DFT results

Sr3CaPd4Cu2Ge6 [Cm]; rev-vdW-DF2 (remark: doubtful: it includes the strain energy of another functional's geometry); E_form: -0.6 eV atom⁻¹